{"formula": "Al₄Au₂Pd₃", "sg": "C2/m", "xc": "r2SCAN", "ε″ (interband, 3 eV)": 11, "ε″ (interband, 5 eV)": 7.0}